Computed values

r²SCAN predicts that a (31-1)-oriented surface of SrScHf2N4 (C2/m) has a surface energy per unit area of 1.08 J/m². r²SCAN predicts that the (021) surface of VS (P63/mmc) has a surface energy per unit area of 1.35 J/m². r2SCAN+rVV10 predicts that a (201)-oriented surface of CaHgF4 (P4/mmm) has a surface energy per unit area of 0.66 J/m². r2SCAN+rVV10 gives the (10-11) surface of Cs6PdI4 (R-3c) a surface energy per unit area of 0.20 J/m².